Calculated properties

Task: estimate the r2SCAN+U result for Li5V3O8 [C2/c].
Answer: computed electronic band gap 1.0 eV

Q: What does HSE06 give for Bi1 I4 Tl1 [P2/c, no. 13]?
A: The computed electronic band gap is 2.5 eV.

Task: estimate the r2SCAN result for Bi1 F6 K1 Na2 [Pmn2_1, no. 31].
Answer: computed electronic band gap 5.7 eV

Task: estimate the HSE06 result for Al2 Cs2 O7 Sb2 [P-3m1, no. 164].
Answer: computed electronic band gap 4.4 eV

Q: What does HSE06+D3 give for BiCmBr6 [R3, no. 146]?
A: The computed electronic band gap is 4.4 eV.

Task: estimate the PBE result for L12 TiAl3 [Pm-3m].
Answer: computed electronic band gap 0.0 eV
In the lab, TiAl3 (phase not stated) shows a band gap of 0 eV (metallic, no gap).

Task: estimate the HSE06 result for Au1 Cl3 [P2_1/c, no. 14].
Answer: computed electronic band gap 2.4 eV

Q: What does HSEsol give for Li3PSe4 [I-43m]?
A: The computed electronic band gap is 1.5 eV.

Q: What does HSE06 give for CdF [I4/mmm]?
A: The computed electronic band gap is 0.3 eV.

Q: What does HSE06 give for B1 Li1 Se2 [I-42d, no. 122]?
A: The computed electronic band gap is 2.8 eV.

Task: estimate the DD-r2SCANH result for Cr1 Li3 Na1 O5 [P-1, no. 2].
Answer: computed electronic band gap 3.5 eV

Q: What does HSE06 give for Bi2 Br1 O4 Tl1 [P4/mmm, no. 123]?
A: The computed electronic band gap is 2.2 eV.

Q: What does r2SCAN+rVV10 give for RbSbF6 [R-3]?
A: The computed electronic band gap is 6.2 eV.

Q: What does r2SCAN give for Ag1 F4 Li1 [C2/c, no. 15]?
A: The computed electronic band gap is 1.8 eV.

Q: What does r2SCAN+rVV10 give for C2 Cl2 Cr2 Ti1 [P-3m1, no. 164]?
A: The computed electronic band gap is 0.5 eV.

Task: estimate the r2SCAN result for In4 Nb1 S2 [P3m1, no. 156].
Answer: computed electronic band gap 0.0 eV